gaseous Ir(PF3)2 (name: bis(trifluorophosphine)iridium) was studied in binary-encounter-Bethe (BEB) theory on G0W0 levels//ωB97X-D3(BJ) (remark: not checked against measurements), where its total electron ionization cross section at 8 eV equals 0.00171 Å², its total electron ionization cross section at 10 eV equals 0.526 Å², its total electron ionization cross section at 12 eV equals 1.54 Å², its total electron ionization cross section at 15 eV equals 3.03 Å², its total electron ionization cross section at 20 eV equals 6.00 Å² and its total electron ionization cross section at 30 eV equals 11.5 Å². Within binary-encounter-Bethe (BEB) theory on G0W0 levels//ωB97X-D3(BJ), gaseous Ru(CO)3(NCMe) (name: (acetonitrile)tricarbonylruthenium) (remark: not checked against measurements) is found to have a total electron ionization cross section at 8 eV of 0.273 Å², a total electron ionization cross section at 10 eV of 1.44 Å², a total electron ionization cross section at 12 eV of 2.63 Å², a total electron ionization cross section at 15 eV of 4.34 Å², a total electron ionization cross section at 20 eV of 8.79 Å² and a total electron ionization cross section at 30 eV of 15.6 Å². gaseous Mo(NtBu)(OH)2 (name: (tert-butylimido)dihydroxomolybdenum) was studied in binary-encounter-Bethe (BEB) theory on G0W0 levels//ωB97X-D3(BJ) (remark: not checked against measurements; a ground state's spin is unsure), where its total electron ionization cross section at 8 eV equals 0.332 Å², its total electron ionization cross section at 10 eV equals 0.886 Å², its total electron ionization cross section at 12 eV equals 1.77 Å², its total electron ionization cross section at 15 eV equals 4.26 Å², its total electron ionization cross section at 20 eV equals 9.36 Å² and its total electron ionization cross section at 30 eV equals 16.5 Å². Within binary-encounter-Bethe (BEB) theory on Hartree-Fock orbitals with an ωB97M-V threshold, gaseous Co(CO)2(NO)(SMe2) (name: dicarbonyl(dimethyl sulfide)(nitrosyl)cobalt) (remark: not checked against measurements; its ionization threshold is unsure; Hartree-Fock's electronic state differs from DFT's, so it's rougher; spin-contaminated) is found to have a total electron ionization cross section at 8 eV of 0.0699 Å², a total electron ionization cross section at 10 eV of 0.414 Å², a total electron ionization cross section at 12 eV of 0.982 Å², a total electron ionization cross section at 15 eV of 2.06 Å², a total electron ionization cross section at 20 eV of 4.90 Å² and a total electron ionization cross section at 30 eV of 10.6 Å². Within binary-encounter-Bethe (BEB) theory on Hartree-Fock orbitals with an ωB97M-V threshold, gaseous Co(CO)(NO)(py) (name: carbonyl(nitrosyl)(pyridine)cobalt) (remark: not checked against measurements; its ionization threshold is unsure; spin-contaminated) is found to have a total electron ionization cross section at 8 eV of 0.220 Å², a total electron ionization cross section at 10 eV of 0.642 Å², a total electron ionization cross section at 12 eV of 1.23 Å², a total electron ionization cross section at 15 eV of 2.54 Å², a total electron ionization cross section at 20 eV of 5.46 Å² and a total electron ionization cross section at 30 eV of 11.0 Å². Within binary-encounter-Bethe (BEB) theory on G0W0 levels//ωB97X-D3(BJ), gaseous P(NMe2)2 (name: bis(dimethylamido)phosphorus) (remark: not checked against measurements) is found to have a total electron ionization cross section at 8 eV of 0.353 Å², a total electron ionization cross section at 10 eV of 1.06 Å², a total electron ionization cross section at 12 eV of 2.08 Å², a total electron ionization cross section at 15 eV of 4.11 Å², a total electron ionization cross section at 20 eV of 8.71 Å² and a total electron ionization cross section at 30 eV of 15.3 Å². Within binary-encounter-Bethe (BEB) theory on G0W0 levels//ωB97X-D3(BJ), gaseous Cu(allyl)2 (name: bis(allyl)copper) (remark: not checked against measurements) is found to have a total electron ionization cross section at 8 eV of 0.308 Å², a total electron ionization cross section at 10 eV of 1.01 Å², a total electron ionization cross section at 12 eV of 1.94 Å², a total electron ionization cross section at 15 eV of 3.93 Å², a total electron ionization cross section at 20 eV of 7.90 Å² and a total electron ionization cross section at 30 eV of 13.8 Å².